First-principles data

| compound | case | theory | remark | ΔETS relative to the clean surface (gas-phase reference for both) [eV] |
|---|---|---|---|---|
| reaction Rh(EtCp)(chd)* → Rh(cyclo[CH2CHCHCHCHCH])(EtCp)* + H* on Rh(111) precovered with 10.2 H per nm² | 1.57 nm² cell, chd: 1,3-cyclohexadiene | RPBE//rev-vdW-DF2 | - | 0.19 |
| reaction Ni(iPr-dad)2* → Ni(CH3CH(CH3)NCHCHNC(CH3)CH3)(iPr-dad)* + H* on Ni/Si-terminated NiSi(111) precovered with 3.9 CH3 per nm² | 1.54 nm² cell, iPr-dad: 1,4-diisopropyl-1,4-diazabutadiene | rev-vdW-DF2 | this method missed its lab check on clean surfaces' barriers; it binds differently on the clean surface | 1.10 |
| SiH(CH3)3* → Si(CH3)3* + H* on Ir(111) precovered with 1.9 hfac nm⁻² | 1.61 nm² cell, hfac: hexafluoroacetylacetonate | r2SCAN+rVV10//rev-vdW-DF2 | the same calculation in rev-vdW-DF2 missed its lab check on clean surfaces' barriers; the clean surface's value is doubtful; the clean surface's cell may differ in width; the top lies below the separated reactants or products | -0.77 |
| the reaction AlH(CH3)2* → Al(CH3)2* + H* on Al/Sc-terminated Al3Sc(111) precovered with 5.2 I per nm² | 1.16 nm² cell | optB88-vdW//rev-vdW-DF2 | the same calculation in rev-vdW-DF2 missed its lab check on clean surfaces' barriers; it binds differently on the clean surface | 0.45 |
| the reaction N2H4* → NH2NH* + H* on Mo(321) precovered with 2.4 (Cp) per nm² | 1.67 nm² cell | r2SCAN+rVV10//rev-vdW-DF2 | the same calculation in rev-vdW-DF2 missed its lab check on clean surfaces' barriers; the layer has a lower arrangement that the search missed; the clean surface's cell may differ in width | 0.16 |
| the reaction Al(CH3)2Cl* → Al(CH3)Cl* + CH3* on Al-terminated θ-CuAl2(001) precovered with 6.8 I per nm² | 1.46 nm² cell | RPBE//rev-vdW-DF2 | the saddle has no imaginary mode on a rigid slab; the surface itself rearranges; the layer rearranges into a higher form than its reference, and a lower one may exist; it binds differently on the clean surface | 2.51 |
| the reaction Co(CO)4* → Co(CO)3* + CO* on Co/Si-terminated CoSi(100) precovered with 3.4 CO per nm² | 1.17 nm² cell | r2SCAN+rVV10//rev-vdW-DF2 | the same calculation in rev-vdW-DF2 missed its lab check on clean surfaces' barriers; only an estimate, as no saddle converged; the slab's lower magnetic state isn't used; the clean surface's value is doubtful | 0.26 |
| Ti(C6H6)2* → Ti(C6H6)* + C6H6* on C54-TiSi2(111) (Si-terminated) with 5.5 I/nm² preadsorbed | 1.82 nm² cell | rev-vdW-DF2 | this method missed its lab check on clean surfaces' barriers; DFT didn't follow the whole path; it binds differently on the clean surface; the clean surface's value is doubtful | -0.56 |
| reaction Co(tmeda)Cl2* → CoCl2* + tmeda* on Si-terminated CoSi2(111) precovered with 6.1 I per nm² | 1.49 nm² cell, tmeda: tetramethylethylenediamine | optB88-vdW//rev-vdW-DF2 | the same calculation in rev-vdW-DF2 missed its lab check on clean surfaces' barriers; the layer rearranges into a higher form than its reference, and a lower one may exist; the search may have missed a lower arrangement of the layer; getting through the layer probably has a higher barrier; it binds differently on the clean surface | 1.75 |
| reaction Ru(cymene)(chd)* + O* → Ru(cyclo[C(CH(CH3)2)CHCHC(CH2)CHCH])(chd)* + OH* on Ru(0001) precovered with 5.0 O per nm² | 1.59 nm² cell, chd: 1,3-cyclohexadiene, cymene: p-cymene | rev-vdW-DF2 | this method missed its lab check on clean surfaces' barriers; the clean surface's cell may differ in width | 0.85 |
| reaction Al(CH3)2Cl* → Al(CH3)2* + Cl* on Al-terminated RuAl(100) precovered with 1.9 chd per nm² | 1.61 nm² cell, chd: 1,3-cyclohexadiene | optB88-vdW//rev-vdW-DF2 | the same calculation in rev-vdW-DF2 missed its lab check on clean surfaces' barriers; the clean surface's cell may differ in width | -0.06 |
| surface step OH_ads → H_ads + O_ads on tetragonal WSi2(112) (Si-terminated) with 14.5 O per nm² preadsorbed | 1.24 nm² cell | RPBE//rev-vdW-DF2 | the layer has a lower arrangement that the search missed; the surface itself rearranges; the layer rearranges into a lower form than its reference; may include a further rebuilding of the surface | 0.36 |
| reaction SiH* → H* + Si* on Si-terminated Mo3Si(110) precovered with 4.4 Cl per nm² | 1.35 nm² cell | rev-vdW-DF2 | this method missed its lab check on clean surfaces' barriers; the clean surface's value is doubtful | -0.02 |
| reaction Ni(CH2CHCH2)(Cp)* → Ni(CH2CHCH)(Cp)* + H* on Ni-terminated δ-Ni2Si(100) (axes b < a < c) precovered with 5.7 CH3 per nm² | 1.05 nm² cell | rev-vdW-DF2 | this method missed its lab check on clean surfaces' barriers; the layer rearranges into a higher form than its reference, and a lower one may exist; it binds differently on the clean surface | 3.19 |
| the reaction Al(CH3)3* → Al(CH3)2* + CH3* on Al-terminated γ-TiAl(110) precovered with 8.8 Cl per nm² | 1.37 nm² cell | optB88-vdW//rev-vdW-DF2 | the same calculation in rev-vdW-DF2 missed its lab check on clean surfaces' barriers; the layer has a lower arrangement that the search missed; the surface itself rearranges; counts from the reactant's rearranged layer; the search may have missed a lower arrangement of the layer; may include a further rebuilding of the surface; the layer is metastable; it binds differently on the clean surface | 0.48 |
| Si2Cl6* → SiCl2SiCl3* + Cl* on the Si-terminated NbSi2(10-12) surface with 3.9 CH3O/nm² preadsorbed | 1.53 nm² cell | optB88-vdW//rev-vdW-DF2 | the same calculation in rev-vdW-DF2 missed its lab check on clean surfaces' barriers; the layer rearranges into a higher form than its reference, and a lower one may exist; it binds differently on the clean surface | -0.08 |
| SiH3CH3(ads) → SiH2CH3(ads) + H(ads) on RhSi(011) (MnP structure, b < a < c), Si termination, Si precoverage 12.6 nm⁻² | 1.58 nm² cell | RPBE//rev-vdW-DF2 | the search may have missed a lower arrangement of the layer; it binds differently on the clean surface | 0.69 |
| reaction AlH3(N(CH3)3)* → AlH2(N(CH3)3)* + H* on Al-terminated Al3Ta(110) precovered with 5.7 I per nm² | 1.4 nm² cell | r2SCAN+rVV10//rev-vdW-DF2 | the same calculation in rev-vdW-DF2 missed its lab check on clean surfaces' barriers; the layer rearranges into a higher form than its reference, and a lower one may exist; it binds differently on the clean surface; the clean surface's value is doubtful | 0.34 |
| SiH3CH3* → SiH2CH3* + H* step on PtSi(011) with Si termination, axes b < a < c, and 7.6 F per nm² preadsorbed | 1.58 nm² cell | optB88-vdW//rev-vdW-DF2 | the same calculation in rev-vdW-DF2 missed its lab check on clean surfaces' barriers; the layer has a lower arrangement that the search missed; the saddle has no imaginary mode on a rigid slab; the surface itself rearranges; counts from the reactant's rearranged layer; the top may be too high, as its layer is in a higher form than the reactant's; may include a further rebuilding of the surface; it binds differently on the clean surface | 0.12 |
| splitting of adsorbed Si3H8 into adsorbed SiH3SiHSiH3 and one hydrogen adatom on Si-terminated TaSi2(10-12) with silicon predeposited at an areal density of 11.8 atoms/nm² | 1.53 nm² cell | RPBE//rev-vdW-DF2 | it binds differently on the clean surface | 0.78 |